First-principles data

tetragonal Cu₂TaPdTe₄ in P4̄2m
functional: r²SCAN+rVV10
density: 7.36 g/cm³
energy above competing phases: 62 meV/atom
cohesive energy: 4.16 eV/atom
states at Fermi level: 0.90 per eV per atom

hexagonal V₆₄ZnSi₃₁C₃₂ in P6̄m2
functional: DFT (r2SCAN)
density: 5.31 g/cm³
energy above competing phases: 41 meV/atom
cohesive energy: 5.97 eV/atom
states at Fermi level: 0.49 per eV per atom

triclinic Ge₄Te₃Se in P1̄
functional: r²SCAN+D4
density: 5.65 g/cm³
energy above competing phases: 51 meV/atom

tetragonal DyScTe in P4/nmm
functional: DFT (r2SCAN)
density: 7.41 g/cm³
energy above competing phases: 10 meV/atom
states at Fermi level: 0.45 per eV per atom

Hg2CdSe2S in P3m1
functional: r²SCAN+rVV10
density: 7.05 g/cm³
energy above competing phases: 35 meV/atom
cohesive energy: 2.28 eV/atom

cubic MgCu₄In in F4̄3m
functional: DFT (r2SCAN)
density: 7.66 g/cm³
energy above competing phases: -22 meV/atom
cohesive energy: 3.40 eV/atom
states at Fermi level: 0.43 per eV per atom

tetragonal ScNi₂Ge₃ in I4/mmm
functional: DFT (r2SCAN)
density: 6.26 g/cm³
energy above competing phases: 191 meV/atom
cohesive energy: 4.50 eV/atom
states at Fermi level: 0.67 per eV per atom

trigonal Zr₃TaFe₈ in P3m1
functional: DFT (r2SCAN)
density: 8.53 g/cm³
energy above competing phases: 17 meV/atom
cohesive energy: 5.35 eV/atom
states at Fermi level: 0.59 per eV per atom

monoclinic PbSBr in C2/m
functional: r²SCAN+rVV10
density: 5.91 g/cm³
cohesive energy: 3.28 eV/atom

MgHgTe2 in I-42d
functional: DFT (r2SCAN)
density: 5.76 g/cm³
energy above competing phases: 14 meV/atom
cohesive energy: 2.29 eV/atom

orthorhombic Ni₂BiS in Pmma
functional: DFT (r2SCAN)
density: 8.15 g/cm³
energy above competing phases: 44 meV/atom
cohesive energy: 3.87 eV/atom
states at Fermi level: 0.52 per eV per atom

orthorhombic RbCu₂VS₄ in Ama2
functional: DFT (r2SCAN)
density: 3.54 g/cm³
energy above competing phases: -19 meV/atom
cohesive energy: 4.11 eV/atom

orthorhombic Ho₂PoS₂ in Immm
functional: r²SCAN+rVV10
density: 6.66 g/cm³
energy above competing phases: 20 meV/atom

monoclinic Zr₂V₂C₃ in C2/m
functional: revTPSS
density: 6.18 g/cm³
states at Fermi level: 0.42 per eV per atom

hexagonal Hg(SH)Br in P6₃mc
functional: r²SCAN+rVV10
density: 5.95 g/cm³
energy above competing phases: 72 meV/atom
cohesive energy: 2.19 eV/atom

MgHf2Pt2 in P4/mbm
functional: DFT (r2SCAN)
density: 13.44 g/cm³
energy above competing phases: 42 meV/atom
cohesive energy: 6.12 eV/atom
states at Fermi level: 0.63 per eV per atom